BaAgGa6 in P4/mmm, neutral N interstitial, 32-atom cell by HSE12s (remark: doubtful: the average over energy may be far from the value at the Fermi level itself, and can even change the other way) → average DOS within approximately ±0.4 eV of the Fermi level 0.227 states/eV per atom
monoclinic AgMgF4 in No. 14, (001) slab, 8.1 Å thin film by HSE06 (remark: doubtful: it includes the strain energy of another functional's geometry) → surface energy 0.43 J m⁻²
tetragonal Nb3B2 in No. 127, cadmium replacing niobium (12-fold site), 1 out of 18 by vdW-DF3-opt1 → average DOS within approximately ±0.4 eV of the Fermi level 0.346 states/eV per atom
ZnAl in P4/nmm, neutral Al-on-Zn antisite, 32-atom cell by PBEsol (remark: doubtful) → average DOS within approximately ±0.4 eV of the Fermi level 0.345 states/eV per atom